Computed values

Task: estimate the r²SCAN result for amorphous Sn66Al21Si13 oxide (remark: a learned potential made the glass).
Answer: total dielectric constant (electronic + ionic) 13.2

Q: What does r²SCAN give for B0.54Si0.31Ti0.15O1.73 glass (remark: a learned potential made the glass)?
A: The total dielectric constant (electronic + ionic) is 4.84.

Task: estimate the r²SCAN result for Zn0.46In0.26Ge0.16Ga0.12O1.35 glass (remark: a learned potential made the glass).
Answer: total dielectric constant (electronic + ionic) 13.9

Q: What does r²SCAN give for Pb0.48Ge0.17Te0.35O1.52 glass (remark: a learned potential made the glass)?
A: The total dielectric constant (electronic + ionic) is 16.7.

Task: estimate the r²SCAN result for Al0.65La0.25Sr0.1O1.45 glass (remark: a learned potential made the glass).
Answer: total dielectric constant (electronic + ionic) 13.1

Task: estimate the r²SCAN result for SiAlOxNy glass (Si:Al = 51:49, O:N = 94:6) (remark: a learned potential made the glass).
Answer: total dielectric constant (electronic + ionic) 5.71

Task: estimate the r²SCAN result for Zn0.41Mg0.3Ge0.19Sn0.1O1.29 glass (remark: a learned potential made the glass).
Answer: total dielectric constant (electronic + ionic) 10.6

Q: What does r²SCAN give for Ge0.31Te0.32Se0.37 glass (remark: a learned potential made the glass)?
A: The total dielectric constant (electronic + ionic) is 16.0.

Task: estimate the r²SCAN result for amorphous Si70N30 at 2.555 g/cm³ (remark: a learned potential made the glass).
Answer: total dielectric constant (electronic + ionic) 13.1

Task: estimate the r²SCAN result for Ga0.41In0.31Ge0.15Sn0.13O1.64 glass (remark: a learned potential made the glass).
Answer: total dielectric constant (electronic + ionic) 13.7

Q: What does r²SCAN give for Hf0.55Zr0.34Ta0.11O2.055 glass (remark: a learned potential made the glass)?
A: The total dielectric constant (electronic + ionic) is 19.6.

Task: estimate the r²SCAN result for HfLaOxNy glass (Hf:La = 65:35, O:N = 94:6) (remark: a learned potential made the glass).
Answer: total dielectric constant (electronic + ionic) 21.2

Task: estimate the r²SCAN result for SiMgBOxNy glass (Si:Mg:B = 68:26:6, O:N = 55:45) (remark: a learned potential made the glass).
Answer: total dielectric constant (electronic + ionic) 7.34

Task: estimate the r²SCAN result for Ge0.5Te0.15Se0.35 glass (remark: a learned potential made the glass).
Answer: total dielectric constant (electronic + ionic) 22.7

Task: estimate the r²SCAN result for Ga0.27Ge0.18Se0.55 glass (remark: a learned potential made the glass).
Answer: total dielectric constant (electronic + ionic) 14.6

Q: What does r²SCAN give for Si0.37B0.34P0.29O1.975 glass (remark: a learned potential made the glass)?
A: The total dielectric constant (electronic + ionic) is 4.14.